Simulation summary

We ran r2SCAN+rVV10 on OH adsorption on AlN(10-10) bearing Al–NH2 and N–H terminations, one per top atom (intact molecule, surface coverage 1.08 nm^-2) and found that its E_def(surface) is 1.53 eV, its molecular deformation energy on adsorption is 0.01 eV, its ΔE_int of the deformed adsorbate and slab is -2.55 eV, its dispersion component of the adsorption energy from the nonlocal correlation functional is -0.11 eV, its adsorption-induced change in zero-point energy is 0.10 eV and its maximum harmonic frequency of the adsorbate is 3841 cm⁻¹.

When the band of the Ga-O stretch of OH bonded to Ga (one mode per cell) at the reacting site before the step O-H* + O-SiH2(NEt2)* → (O)2SiH2* + HNEt2 (earlier: SiH2(NEt2)2 binds at O-H and loses NEt2 as HNEt2) on amorphous InGaZnO4 slab bearing 6.9 OH per square nanometer of surface (in-plane cell area of 1.2 nm²) is calculated with rev-vdW-DF2 (remark: such values missed their lab check in r2SCAN+rVV10; one small patch, and a learned potential made the glass), the wave number (harmonic) is 584 cm⁻¹.

We ran DFT-r2SCAN on (Ca, Hf)-codoped Al0.75Sc0.25N in the rocksalt structure (4.17% and 4.17% of cation sites, respectively) (zero stress, one Al32Sc12Hf2Ca2N48 special quasirandom structure (SQS)) (remark: not checked against measurements) and found that its unit-cell dimension a is 4.239 Å.

When an ordered monolayer of the amine C18H39N (R-NH2 → RNH2*, R = octadecyl) on bare m-ZrO2(001) surface (molecular coverage 3.73 nm⁻², 1 per periodic cell) is calculated with rev-vdW-DF2 (remark: this kind of calculation missed its lab check; such changes were mostly too negative; the surface may rebuild to a lower form), the coating-induced vacuum level shift without band bending is -2.30 eV.

When the etch step (*Cl)2(*O)2(*OH)Zn → the surface without it + ZnCl2(g) (ZnCl2 leaving; once the site has reacted with 2 HCl) on clean wurtzite ZnO(10-10) surface (simulation cell of 1.34 nm²) is calculated with r2SCAN+rVV10 (remark: the saddle covers only part of the step; the saddle may be that of another motion), the Zn-O distance at the transition state (a bond that the reaction breaks, shortest of 3) is 3.34 Å, the Zn-O distance at the transition state (a bond that the reaction breaks, longest of 3) is 4.39 Å, the Cl···Zn distance in the TS, shorter of the two bonds that break is 2.31 Å and the transition-state Cl-Zn bond length, longer of the two bonds broken is 5.03 Å.

When a shorted capacitor of wurtzite GaN (0001) between N-ended VN(111) electrodes (8 cation planes thick, rock-salt VN strained to fit the film, abrupt single-domain model) is calculated with r2SCAN+rVV10 (remark: not checked against measurements), the mean bulk cation–anion polar displacement along the out-of-plane direction is 0.64 Å.

We ran rev-vdW-DF2 on the reaction Al(C2H5)(Cp)* → Al(C2H5)* + (Cp)* on Al/Ru-terminated RuAl(110) (remark: this method puts whole depositions too far uphill; an adsorbate's ring lies on the surface, and has nearly left its metal) and found that its reaction energy with each species adsorbed separately is -0.33 eV.

When MoO2Br2* dissociation to MoO2Br* + Br* on B/Mo(110) with 23.2 B atoms/nm² (in-plane cell area 1.12 nm²) is calculated with RPBE//rev-vdW-DF2 (remark: the saddle has no imaginary mode on a rigid slab), the ETS relative to the gas-phase reactant is -0.35 eV and the ΔΔE_TS (covered − clean, each vs. gas phase) is 2.72 eV.

We ran r2SCAN on r2SCAN+rVV10 geometries on an O atom (bonded to H and C, and to Hf of the surface; donating an H bond to O) of intact adsorbed MeOH on hydroxylated monoclinic HfO2(001) surface (7.6 bridging OH/nm²) (adsorbed at a surface density of 0.95 × 10¹⁴ per cm²) and found that its O Bader charge (ground state) is -1.25 e, its O Bader charge (core-hole state, incl. hole charge) is -0.78 e and its ΔN_Bader of the adsorbate (core-hole state minus ground state, overestimates charge transfer) is 0.18.

We ran DFT-r2SCAN on a Ga atom (bonded to 5 O; 2.47 Å from the defect) at an O vacancy (charge +2; the missing O was bonded to 2 In and 2 Ga; nearest metals In at 2.1 Å, Ga at 2.2 Å, In at 2.2 Å, Ga at 2.5 Å and Ga at 3.7 Å) in amorphous indium-gallium oxide (2:1 In:Ga) (remark: not checked against measurements; a learned potential made the glass; without the cell's charged background, about 0.2 eV higher per unit of positive charge; with the core hole its sign may differ) and found that its Ga 1s binding energy shift in the initial-state approximation, relative to the Ga mean in the pristine film is 0.26 eV and its initial-state chemical shift of the Ga 1s XPS binding energy from the same atom's defect-free value is 0.09 eV.

When near-interface O vacancy in Al2O3/Al0.25Ga0.75N(0001) (1.1 Å into the amorphous Al2O3 from interface 1, the Ga face, (0001), of Al0.25Ga0.75N against Al2O3, total charge +2, reaction: H in the O vacancy + H on a nearby anion → the vacancy + H2) is calculated with DFT-r2SCAN (remark: one path at one site in one model; the reactants have a lower arrangement; not checked against measurements), the forward energy barrier is 0.45 eV and the energy of reaction (final minus initial state) is 0.23 eV.

We ran PBEsol on rescaled r2SCAN geometries on F(i) migration in MoN [Pnma] (remark: not checked against measurements; the small cell strains the saddle, raising its energy) and found that its energy barrier to diffusion parallel to the (100) plane uncorrected for zero-point vibrations is 1.90 eV and its Em in the (100) plane (incl. r2SCAN ZPE) is 1.88 eV.

We ran BEEF-vdW on rev-vdW-DF2 geometries on an ordered monolayer of the thiol C7H8S (R-SH → RS* + H*, R = benzyl, H* on a surface anion) on clean rutile TiO2(110) slab (remark: not checked against measurements; sensitive to the slab's thickness; a small difference, which magnifies errors; at one density or more, not every molecule is bonded to the surface; at one density or more, protons moved, so the layer isn't quite the equation's product) and found that its ΔE per added molecule (3.49 → 5.23 molecules/nm², ΔE < 0 favorable) is 0.1 eV.

We ran DFT-r2SCAN on an O atom (of a hydroxyl; neighbours Zn at 2.08 Å (which has 5 O), In at 2.16 Å (6 O); H at 0.976 Å; 0.98 Å from the defect) at interstitial H (charge +1; as a hydroxyl; nearest metals In at 2.4 Å, In at 2.4 Å, Ga at 2.4 Å, Zn at 2.6 Å and Zn at 3.2 Å) in amorphous mixed oxide of indium, gallium and zinc in the atomic proportions 3:1:2 (remark: not checked against measurements; a learned potential made the glass; without the cell's charged background, about 0.2 eV higher per unit of positive charge; with the core hole its sign may differ) and found that its O 1s binding energy shift in the initial-state approximation, relative to the O mean in the pristine film is 0.34 eV and its initial-state chemical shift of the O 1s XPS binding energy from the same atom's defect-free value is 1.26 eV.

When N on O's site in amorphous Ga-Zn oxide (Ga:Zn = 2:1) (mean over sites, Fermi level at the conduction band minimum, against ½N2 and ½O2) is calculated with DFT-r2SCAN (remark: a learned potential made the glass; not checked against measurements, and a related check on crystals missed), the ΔEf (charge +1) is 5.86 eV and the ΔEf (charge -1) is 3.49 eV.

When a loss peak (mostly the bend of NH bonded to two Si) in the infrared difference spectrum (after less before, reacting groups only, field normal to the surface, 20 cm-1 line width) of the step N-H* + B2H6 → N-B2H5* + H2 on NH2/NH-terminated β-Si3N4(0001) (6.0 NH2 nm⁻², 6.0 NH nm⁻²) (in-plane cell area of 1.5 nm²) is calculated with r2SCAN+rVV10 (remark: not checked against measurements; the product may have lower forms), the per-cell reduction in infrared intensity IIR, from peak height as a single-line equivalent is 18 km/mol.

We ran HISS on a •Si≡O_3 centre near the Si(001)/SiO2 interface (model 4) (3.3 Å into the amorphous SiO2 from interface 1, total charge 0, reaction: Si• + H2O → Si-OH + H) (remark: one path at one site in one model; the bonds that change differ from those named; only one step of a longer route, starting from an intermediate; not checked against measurements) and found that its EFS − E(DB⁰) − E(H2O, gas) is -0.61 eV.

We ran PW6B95-D3(BJ)//ωB97X-D3(BJ) on the gas-phase ligand exchange ZrH2Cl2 + SiH4 → ZrH3Cl + SiH3Cl (remark: not checked against measurements; the saddle lies below the separated products) and found that its ΔH‡ (298 K, singlet path, vs. separated reactants) is 88.8 kJ/mol.

We ran r2SCAN+rVV10//rev-vdW-DF2 on AlClF* → AlF* + Cl* on the Al-terminated Ni2Al3(10-11) surface (remark: the same calculation in rev-vdW-DF2 missed its lab check) and found that its activation energy from the adsorbed reactant is 0.27 eV.

We ran PBEsol at r2SCAN's lattice on the oxygen-hydrogen pair (O(i)–H(i)) in hexagonal La2O3 [P-3m1] (charge -1, at a 6-fold site of O, C2h symmetry, local vibrational mode: the 2nd highest of 5, an asymmetric O-H-O stretch) (remark: the structure may be metastable in r2SCAN) and found that its harmonic frequency calculated in the 70-atom host supercell with one k-point is 1326 cm⁻¹.

We ran DD-r2SCAN on the vacancy-germanium pair (VC–GeSi) in 4H-SiC (hexagonal Si site plus cubic (k) C site, M(q = +2) = 0 μ_B, M(q = +1) = 1 μ_B) and found that its (2+/+) charge transition level above the VBM is 1.73 eV and its (2+/+) charge transition level below the CBM is 1.77 eV.

We ran HSE06 on r2SCAN geometries on a Zn atom (bonded to 4 O; to 5 O without the defect; 2.54 Å from the defect) at an O vacancy (charge +2; the missing O was bonded to 4 Zn; nearest metals Zn at 2.1 Å, Zn at 2.4 Å, Zn at 2.5 Å, Zn at 2.5 Å and Zn at 3.0 Å) in amorphous gallium-zinc oxide (1:5 Ga:Zn) (remark: such values missed their lab check; a learned potential made the glass) and found that its nuclear quadrupole coupling constant C_Q of ⁶⁷Zn is -8.0 MHz.

When the antimony-phosphorus pair (SbSi–PGe) in zinc-blende Si0.5Ge0.5 (an ordered alloy, charge +1, spin 1/2, about C3v symmetry, nucleus: P with 3 Si at 2.29 Å and 1 Sb at 2.76 Å, part of the defect and with the most spin) is calculated with DD-PBE0 on HSE06 geometries (remark: the isotropic part lacks core polarization), the isotropic hfcc a(³¹P) is 464 MHz and the anisotropic part of the ³¹P hyperfine tensor, (A∥ − a_iso)/2 is 72.4 MHz.

When the reaction Ti(CH3)2Cp2* + H* → Ti(CH3)Cp2* + CH4* on Si-terminated C54-TiSi2(111) precovered with 13.2 H per nm² (in-plane cell area 1.82 nm²) is calculated with harmonic transition-state theory on rev-vdW-DF2 (remark: this method missed its lab check on clean surfaces' barriers; the surface itself rearranges; the layer rearranges into a lower form than its reference; the layer has a lower arrangement that the search missed; the search may have missed a lower arrangement of the layer; may include a further rebuilding of the surface; only an estimate, as no saddle converged; may be too fast, as any rise to the separated fragments isn't counted), the log10(kf/s⁻¹) at 200 °C, per site at unit coverages is 1.7, the log10(kf/s⁻¹) at 300 °C, per site at unit coverages is 3.7 and the log10(kf/s⁻¹) at 400 °C, per site at unit coverages is 5.0.

We ran r2SCAN+rVV10 on a single Hf adatom at an A step (with a square microfacet) of Al(111) (remark: the adatom is metastable, as it's lower once it enters or rearranges the surface) and found that its total-energy difference, adatom at the base of the step minus adatom on the terrace is -1.334 eV.

We ran RPBE at r2SCAN's lattice on the nitrogen-gallium pair (NO–GaIn) in bixbyite In2O3 [Ia-3] (charge +3, C1 symmetry, local vibrational mode: the only one, mainly a stretch of O-N) (remark: its lab check passed, but had no case like this) and found that its wave number within the harmonic approximation is 1371 cm⁻¹.

We ran DFT-r2SCAN on O substituting for As at the As core of an intrinsic (vacancy-type) Frank partial in GaAs [F-43m] (Burgers vector b = 1/3⟨111⟩, dislocation line ∥ ⟨110⟩, stacking fault plane (111), most stable core found, defect spacing along the line 16.0 Å) and found that its nearest-neighbour distance of O in the bulk, charge state +1 is 2.01 Å and its Löwdin charge of O in the bulk, charge state +1 is -0.67 e.

We ran rev-vdW-DF2 on the band of the symmetric In-C stretch of CH3 bonded to In (one mode per cell) at the reacting site after the step O-SiMe3* + InMe3 → O-InMe2* + SiMe4 (earlier: SiMe3(NMe2) binds at O-H and loses NMe2 as HNMe2) on (101) surface of α-cristobalite SiO2 with 4.9 Q³ silanols/nm² (in-plane cell area of 1.6 nm²) (remark: not checked against measurements; the product may have lower forms; less sure, as it couples to atoms that were held) and found that its integrated IR absorption intensity per cell, polarised along the surface normal is 3.6 km/mol.

When Na on Ca's site next to Y on Ca's site in CaF2 [Fm-3m] (charge 0) is calculated with DFT-r2SCAN, the average Bader charge of 2 F atoms 1.4 Å from the defect center is -0.83 e, the average Bader charge of 8 F atoms 3.0 Å from the defect center is -0.84 e and the average Bader charge of 4 F atoms 4.1 Å from the defect center is -0.84 e.

We ran rev-vdW-DF2 on r2SCAN+rVV10 geometries on one HF molecule in amorphous SiOₓ with x = 1.75 (modelled as Si40O70) (at one cell's bottleneck, in a ring of 7 Si and 5 O atoms, centred 2 Å from the nearest atom of the undisturbed glass, closest contact H to O 1.42 Å) (remark: not checked against measurements; the glass is a bond-switching model) and found that its Ea for permeation (highest transition state on the easiest route through the glass vs. the free gas) is 0.39 eV and its percolation barrier for diffusion through the glass, measured from the deepest site is 0.85 eV.

We ran HISS on S on O's site in HfZrO4 [Pc] (on the O site with 2 Hf + 1 Zr neighbours at a mean 2.11 Å, net spin 1 μB at charge +3 and 0 μB at charge +2, in a metastable form at charge +3) (remark: one charge is never the lowest (negative U); such values missed their lab check) and found that its PL FWHM (0 K, electron capture, initial charge +3) is 0.61 eV.

When the zinc-carbon pair (ZnAl–CAl) in alpha-Al2O3 [R-3c] (charge +3, spin 3/2, about C3 symmetry, nucleus: Al with 6 O at 1.81 to 2.03 Å, 1.93 Å from the atom with the most spin, mean of 3 alike) is calculated with r2SCAN on HSE06 geometries (remark: a state with opposed spins is lower; the ground state is unsure), the quadrupole coupling constant CQ(²⁷Al) is 4.64 MHz and the net unpaired spin inside the atomic Voronoi polyhedron is -0.007 electrons.